Simulation summary

Crystal, Symmetry, Functional, Result
Sm2SrS2F4, #12, "PBEsol, for its lowest face", surface energy 0.51 J/m2
As in Si(001) at +1.2% strain under Sb at Δμ = −0.48 eV, -, DFT-r2SCAN, surface energy γ 0.787 J/m2; chemical potential for surface clearing -1.10 eV; chemical-potential margin to the nearest phase boundary 0.61 eV; segregation energy E_seg -1.11 eV
Bi in +2% strained Ge(001) in the presence of As (Δμ = −0.42 eV), -, VASP (PBE), surface energy γ 0.754 J/m2; chemical potential for surface clearing -0.479 eV; chemical-potential margin to the nearest phase boundary 0.059 eV; segregation energy E_seg -1.48 eV
Ge in Si(001) at −1% strain under Sb at Δμ = −0.37 eV, -, our DFT code (r²SCAN), surface energy γ 0.707 J/m2; chemical-potential margin to the nearest phase boundary 0.68 eV; segregation energy E_seg -0.0590 eV